{"formula": "Tl3AsO4", "sg": "P63", "xc": "r²SCAN", "remark": "signs depend on the cell's orientation", "ionic part of the EO coefficient r33 [pm/V]": 6.43, "ionic part of the EO coefficient r51 [pm/V]": -1.08, "ionic part of the EO coefficient r41 [pm/V]": -0.30, "ionic part of the EO coefficient r13 [pm/V]": 0.24}
{"formula": "Cd4Te3Se", "sg": "Pmm2", "xc": "r2SCAN and r2SCAN+rVV10", "low-frequency dielectric constant": 10.5}
{"formula": "KCoUSe3", "sg": "Cmcm", "case": "at 300 K", "xc": "r2SCAN+rVV10", "lattice component of thermal conductivity (κ_l) [W m-1 K-1]": 2.2, "phonon thermal conductivity of the isotopically pure crystal [W m-1 K-1]": 2.2, "lattice thermal conductivity κ_L for 100 nm grains [W m-1 K-1]": 1.6, "lattice heat diffusivity [mm²/s]": 1.4, "volumetric heat capacity at constant volume [MJ/(m³ K)]": 1.53, "anharmonic phonon linewidth as a percentage of phonon frequency (weighted by heat capacity)": 2.0}
{"formula": "AuAsS", "sg": "Pca21, No. 29", "case": "electron transport", "xc": "r2SCAN with spin–orbit coupling", "remark": "The undoped crystal's own electrons and holes change the coefficient by 10 μV/K or more up to 10¹⁸ per cm³ at 600 K and up to 10¹⁹ at 900 K, and the second set's often at heavier doping and lower temperature too. Those values hang on the gap, and on giving electrons and holes the same relaxation time. r2SCAN usually makes a gap too narrow. HSE06 gives these bands a gap of 0.84 eV", "(PF/τ)_max (300 K, abs(S) ≥ 100 μV/K) [×10¹⁰ W/(m K² s)]": 5.3, "(PF/τ)_max (600 K, abs(S) ≥ 100 μV/K) [×10¹⁰ W/(m K² s)]": 20}
{"formula": "BaAl2GeS6", "sg": "P1, No. 1", "xc": "r²SCAN", "remark": "signs depend on the cell's orientation", "piezoelectric charge constant (d11) [pC/N]": 1.0, "piezoelectric charge constant (d12) [pC/N]": -1.1, "piezoelectric charge constant (d13) [pC/N]": -2.6, "piezoelectric charge constant (d14) [pC/N]": 5.0, "piezoelectric charge constant (d15) [pC/N]": 27.3, "piezoelectric charge constant (d16) [pC/N]": -9.7}
{"formula": "BaAg2SiSe2S2", "sg": "C2, No. 5", "case": "electron transport", "xc": "HSE06 with spin–orbit coupling", "600 K Seebeck coefficient when doped to 1e+18 carriers per cubic centimeter [μV/K]": -418, "600 K Seebeck coefficient when doped to 1e+19 carriers per cubic centimeter [μV/K]": -229, "600 K Seebeck coefficient when doped to 1e+20 carriers per cubic centimeter [μV/K]": -100}
{"formula": "BiInSeS2", "sg": "P21/m", "xc": "r2SCAN+rVV10", "remark": "without LO-TO splitting", "top zone-centre optical mode [cm^-1]": 296}
{"formula": "K4Ru2OCl10", "sg": "I4/mmm", "xc": "HSE06", "ion-clamped dielectric constant": 3.73, "RI": 1.93, "optical anisotropy Δn": 0.486, "reflectance in the transparent region below the gap": 0.101, "electronic polarizability α_e [Å³ per formula unit]": 47.6}
{"formula": "Mg2MnO4", "sg": "Cmmm", "case": "at 300 K", "xc": "r2SCAN+U", "lattice thermal conductivity along the a axis [W m-1 K-1]": 16, "κ_L,b [W m-1 K-1]": 13, "lattice part of the thermal conductivity along c [W m-1 K-1]": 39}
{"formula": "CoMoO3(SeO3)·H2O", "sg": "P-1, No. 2", "xc": "r2SCAN+U and HSE06", "largest ω_LO among the polar modes [cm^-1]": 3476}
{"formula": "As2Se2S", "sg": "C2/m, No. 12", "case": "holes", "xc": "HSE06 with spin–orbit coupling", "600 K Seebeck coefficient when doped to 1e+18 carriers per cubic centimeter [μV/K]": 641, "600 K Seebeck coefficient when doped to 1e+19 carriers per cubic centimeter [μV/K]": 444, "600 K Seebeck coefficient when doped to 1e+20 carriers per cubic centimeter [μV/K]": 254, "600 K Seebeck coefficient when doped to 1e+21 carriers per cubic centimeter [μV/K]": 90}
{"formula": "Ag2CdSiTeSe3", "sg": "Cm, No. 8", "xc": "r2SCAN and r2SCAN+rVV10", "remark": "signs depend on the cell's orientation", "Pockels coefficient r13 [pm/V]": -4.10, "Pockels coefficient r51 [pm/V]": -3.88, "Pockels coefficient r11 [pm/V]": -2.44, "Pockels coefficient r23 [pm/V]": 2.13, "Pockels coefficient r42 [pm/V]": 1.79, "Pockels coefficient r53 [pm/V]": -1.50}